Computed values

formula  case  method  remark  result
bare (1-102) surface of α-Al2O3  ordered monolayer of the phosphonic acid C18H39O3P (R-PO(OH)2 → RPO3H* + H*, R = octadecyl, H* on a surface anion), 4.11 molecules/nm², 1 per cell  r2SCAN+rVV10 on rev-vdW-DF2 geometries  not checked against measurements  reaction energy per molecule (from the uncoated surface and the gas, negative if favourable) -5.87 eV
bare Ni(111)  ordered monolayer of the alcohol C4H10O (R-OH → RO* + ½ H2, R = butyl), 4.81 molecules per nm², 1 per cell  optB88-vdW on rev-vdW-DF2 geometries  not checked against measurements  reaction energy per molecule (from the uncoated surface and the gas, negative if favourable) -1.02 eV
adsorbate-free wurtzite-structure ZnO(10-10)  ordered monolayer of the carboxylic acid C11H5F17O2 (R-COOH → RCOO* + H*, R = 1H,1H,2H,2H-perfluorodecyl, H* on a surface anion), 1.99 molecules/nm², 1 per cell  optB88-vdW on rev-vdW-DF2 geometries  not checked against measurements  reaction energy per molecule (from the uncoated surface and the gas, negative if favourable) -3.59 eV
clean Rh(111)  ordered monolayer of the phosphonic acid C4H11O3P (R-PO(OH)2 → RPO3* + H2, R = butyl), 4.02 molecules/nm², 1 per cell  BEEF-vdW on rev-vdW-DF2 geometries  not checked against measurements  reaction energy per molecule (from the uncoated surface and the gas, negative if favourable) -0.55 eV; work function of the uncoated surface 5.36 eV
clean Au(111)  ordered monolayer of the phosphonic acid C18H39O3P (R-PO(OH)2 → RPO3* + H2, R = octadecyl), 3.43 molecules/nm², 1 per cell  r2SCAN+rVV10 on rev-vdW-DF2 geometries  not checked against measurements; without the herringbone reconstruction  reaction energy per molecule (from the uncoated surface and the gas, negative if favourable) -0.20 eV; work function of the uncoated surface 5.28 eV
bare Re(0001)  ordered monolayer of the thiol C12H26S (R-SH → RS* + ½ H2, R = dodecyl), 4.36 molecules per nm², 2 per cell  optB88-vdW on rev-vdW-DF2 geometries  not checked against measurements  reaction energy per molecule (from the uncoated surface and the gas, negative if favourable) -3.32 eV
bare RuAl(110)  ordered monolayer of the amine C12H27N (R-NH2 → RNH2*, R = dodecyl), 3.19 molecules per nm², 2 per cell  BEEF-vdW on rev-vdW-DF2 geometries  not checked against measurements; r2SCAN+rVV10's magnetism here may be an artefact  reaction energy per molecule (from the uncoated surface and the gas, negative if favourable) -1.47 eV; work function of the uncoated surface 4.91 eV
bare tetragonal SrTiO3(001), TiO2-ended  ordered monolayer of the phosphonic acid C12H27O3P (R-PO(OH)2 → RPO3H* + H*, R = dodecyl, H* on a surface anion), 3.3 molecules per nm², 1 per cell  optB88-vdW on rev-vdW-DF2 geometries  not checked against measurements  reaction energy per molecule (from the uncoated surface and the gas, negative if favourable) -4.61 eV
clean Ta(110)  ordered monolayer of the alcohol C12H26O (R-OH → RO* + ½ H2, R = dodecyl), 4.35 molecules/nm², 1 per cell  r2SCAN+rVV10 on rev-vdW-DF2 geometries  not checked against measurements  reaction energy per molecule (from the uncoated surface and the gas, negative if favourable) -3.32 eV; work function of the uncoated surface 5.01 eV
bare rutile SnO2(110)  ordered monolayer of the phosphonic acid C11H25O4P (R-PO(OH)2 → RPO3H* + H*, R = 11-hydroxyundecyl, H* on a surface anion), 2.33 molecules per nm², 1 per cell  rev-vdW-DF2  not checked against measurements; sensitive to the slab's thickness; protons moved, so the layer isn't quite the equation's product  reaction energy per molecule (from the uncoated surface and the gas, negative if favourable) -4.56 eV; reaction energy per area (from the uncoated surface and the gas, negative if favourable) -10.6 eV/nm²
clean Ag(111)  ordered monolayer of the phosphonic acid C12H11O3P (R-PO(OH)2 → RPO3H* + ½ H2, R = biphenyl-4-yl), 3.97 molecules/nm², 2 per cell  optB88-vdW on rev-vdW-DF2 geometries  not checked against measurements  reaction energy per molecule (from the uncoated surface and the gas, negative if favourable) -2.13 eV
clean GaN(10-10) surface  ordered monolayer of the carboxylic acid C12H24O2 (R-COOH → RCOO* + H*, R = undecyl, H* on a surface anion), 4.06 molecules/nm², 2 per cell  BEEF-vdW on rev-vdW-DF2 geometries  not checked against measurements  reaction energy per molecule (from the uncoated surface and the gas, negative if favourable) -3.58 eV
adsorbate-free W2N(001) (tetragonal, β-Mo2N prototype)  ordered monolayer of the thiol C18H38S (R-SH → RS* + ½ H2, R = octadecyl), 3.64 molecules/nm², 2 per cell  r2SCAN+rVV10 on rev-vdW-DF2 geometries  not checked against measurements; the uncoated surface has a lower, rebuilt form  reaction energy per molecule (from the uncoated surface and the gas, negative if favourable) -3.94 eV
clean Pd(111)  ordered monolayer of the carboxylic acid C19H38O2 (R-COOH → RCOO* + ½ H2, R = octadecyl), 5.09 molecules/nm², 1 per cell  BEEF-vdW on rev-vdW-DF2 geometries  not checked against measurements; r2SCAN+rVV10's magnetism here may be an artefact  reaction energy per molecule (from the uncoated surface and the gas, negative if favourable) -0.87 eV; work function of the uncoated surface 5.48 eV
bare rutile TiO2(110)  ordered monolayer of the carboxylic acid C12H24O3 (R-COOH → RCOO* + H*, R = 11-hydroxyundecyl, H* on a surface anion), 3.49 molecules/nm², 2 per cell  rev-vdW-DF2  not checked against measurements; sensitive to the slab's thickness  reaction energy per molecule (from the uncoated surface and the gas, negative if favourable) -2.55 eV; reaction energy per area (from the uncoated surface and the gas, negative if favourable) -8.9 eV/nm²
bare Pt(111)  ordered monolayer of the phosphonic acid C6H6F9O3P (R-PO(OH)2 → RPO3H* + ½ H2, R = 1H,1H,2H,2H-perfluorohexyl), 3.75 molecules per nm², 1 per cell  rev-vdW-DF2  not checked against measurements  reaction energy per molecule (from the uncoated surface and the gas, negative if favourable) -1.20 eV; reaction energy per area (from the uncoated surface and the gas, negative if favourable) -4.5 eV/nm²; work function of the uncoated surface 5.99 eV
clean AlN(10-10) surface  ordered monolayer of the sulfonic acid C12H26O3S (R-SO3H → RSO3* + H*, R = dodecyl, H* on a surface anion), 4.32 molecules/nm², 2 per cell  rev-vdW-DF2  not checked against measurements  reaction energy per molecule (from the uncoated surface and the gas, negative if favourable) -5.23 eV; reaction energy per area (from the uncoated surface and the gas, negative if favourable) -22.6 eV/nm²
clean Cu(110)  ordered monolayer of the phosphonic acid C18H39O3P (R-PO(OH)2 → RPO3H* + ½ H2, R = octadecyl), 4.46 molecules/nm², 2 per cell  optB88-vdW on rev-vdW-DF2 geometries  not checked against measurements; a thicker slab binds a little more weakly  reaction energy per molecule (from the uncoated surface and the gas, negative if favourable) -4.21 eV
clean TiC(100) surface  ordered monolayer of the carboxylic acid C5H10O2 (R-COOH → RCOO* + ½ H2, R = butyl), 4.29 molecules/nm², 2 per cell  r2SCAN+rVV10 on rev-vdW-DF2 geometries  not checked against measurements  reaction energy per molecule (from the uncoated surface and the gas, negative if favourable) -1.32 eV; work function of the uncoated surface 4.55 eV
clean Ru(0001)  ordered monolayer of the phosphonic acid C18H39O3P (R-PO(OH)2 → RPO3* + H2, R = octadecyl), 4.54 molecules/nm², 2 per cell  BEEF-vdW on rev-vdW-DF2 geometries  not checked against measurements  reaction energy per molecule (from the uncoated surface and the gas, negative if favourable) -2.36 eV; work function of the uncoated surface 5.23 eV
clean NiAl(110) surface  ordered monolayer of the phosphonic acid C8H19O3P (R-PO(OH)2 → RPO3* + H2, R = octyl), 4.33 molecules/nm², 1 per cell  BEEF-vdW on rev-vdW-DF2 geometries  not checked against measurements  reaction energy per molecule (from the uncoated surface and the gas, negative if favourable) -2.28 eV; work function of the uncoated surface 4.93 eV
clean TiN(100) surface  ordered monolayer of the phosphonic acid C6H6F9O3P (R-PO(OH)2 → RPO3H* + ½ H2, R = 1H,1H,2H,2H-perfluorohexyl), 3.2 molecules/nm², 2 per cell  BEEF-vdW on rev-vdW-DF2 geometries  not checked against measurements  reaction energy per molecule (from the uncoated surface and the gas, negative if favourable) -3.16 eV; work function of the uncoated surface 3.15 eV
diamond(111) surface whose top C atoms each carry one H  ordered monolayer of the alkene C14H28 (C-H* + R-CH=CH2 → C-CH2CH2R*, R = dodecyl), 5.21 molecules/nm², 2 per cell  rev-vdW-DF2  not checked against measurements  reaction energy per molecule (from the uncoated surface and the gas, negative if favourable) -1.29 eV; reaction energy per area (from the uncoated surface and the gas, negative if favourable) -6.8 eV/nm²
bare monoclinic HfO2(001)  ordered monolayer of the sulfonic acid C10H5F17O3S (R-SO3H → RSO3* + H*, R = 1H,1H,2H,2H-perfluorodecyl, H* on a surface anion), 3.79 molecules per nm², 1 per cell  BEEF-vdW on rev-vdW-DF2 geometries  not checked against measurements; the surface may rebuild to a lower form  reaction energy per molecule (from the uncoated surface and the gas, negative if favourable) -3.10 eV
bare Ti(0001)  ordered monolayer of the thiol C18H38S (R-SH → RS* + ½ H2, R = octadecyl), 3.85 molecules per nm², 2 per cell  BEEF-vdW on rev-vdW-DF2 geometries  not checked against measurements; r2SCAN+rVV10's magnetism here may be an artefact; without spin, though the layer may be magnetic  reaction energy per molecule (from the uncoated surface and the gas, negative if favourable) -3.51 eV
bare β-Ga2O3(010)  ordered monolayer of the carboxylic acid C11H5F17O2 (R-COOH → RCOO* + H*, R = 1H,1H,2H,2H-perfluorodecyl, H* on a surface anion), 2.91 molecules per nm², 2 per cell  r2SCAN+rVV10 on rev-vdW-DF2 geometries  not checked against measurements; the uncoated surface has a lower, rebuilt form  reaction energy per molecule (from the uncoated surface and the gas, negative if favourable) -3.69 eV
hydroxylated monoclinic ZrO2(-111) at a bridging-OH density of 4.5 nm⁻²  ordered monolayer of the silanetriol C8H20O3Si (O-H* + R-Si(OH)3 → O-Si(OH)2R* + H2O, R = octyl), 2.25 molecules/nm², 1 per cell  rev-vdW-DF2  not checked against measurements; the silanes aren't cross-linked; protons moved, so the layer isn't quite the equation's product; includes a rearrangement of the surface  reaction energy per molecule (from the uncoated surface and the gas, negative if favourable) -2.00 eV; reaction energy per area (from the uncoated surface and the gas, negative if favourable) -4.5 eV/nm²
bare rutile GeO2(110)  ordered monolayer of the carboxylic acid C11H5F17O2 (R-COOH → RCOO* + H*, R = 1H,1H,2H,2H-perfluorodecyl, H* on a surface anion), 2.8 molecules per nm², 1 per cell  rev-vdW-DF2  not checked against measurements; sensitive to the slab's thickness  reaction energy per molecule (from the uncoated surface and the gas, negative if favourable) -2.75 eV; reaction energy per area (from the uncoated surface and the gas, negative if favourable) -7.7 eV/nm²
clean Co(0001)  ordered monolayer of the amine C10H6F17N (R-NH2 → RNH2*, R = 1H,1H,2H,2H-perfluorodecyl), 3.81 molecules/nm², 2 per cell  rev-vdW-DF2  not checked against measurements  reaction energy per molecule (from the uncoated surface and the gas, negative if favourable) -1.55 eV; reaction energy per area (from the uncoated surface and the gas, negative if favourable) -5.9 eV/nm²; work function of the uncoated surface 5.23 eV
clean Al(111)  ordered monolayer of the amine C4H11N (R-NH2 → RNH2*, R = butyl), 3.63 molecules/nm², 1 per cell  rev-vdW-DF2  not checked against measurements; a thicker slab binds a little more weakly  reaction energy per molecule (from the uncoated surface and the gas, negative if favourable) -0.99 eV; reaction energy per area (from the uncoated surface and the gas, negative if favourable) -3.6 eV/nm²
clean Ir(111)  ordered monolayer of the thiol C11H24S (R-SH → RS* + ½ H2, R = undecyl), 3.93 molecules/nm², 1 per cell  rev-vdW-DF2  not checked against measurements; a thicker slab probably binds a little more strongly  reaction energy per molecule (from the uncoated surface and the gas, negative if favourable) -2.68 eV; reaction energy per area (from the uncoated surface and the gas, negative if favourable) -10.5 eV/nm²
bare CoSi2(111), ending in a Si-Co-Si trilayer  ordered monolayer of the amine C6H7N (R-NH2 → RNH2*, R = phenyl), 3.28 molecules/nm², 2 per cell  BEEF-vdW on rev-vdW-DF2 geometries  not checked against measurements; not every molecule is bonded to the surface  reaction energy per molecule (from the uncoated surface and the gas, negative if favourable) -0.74 eV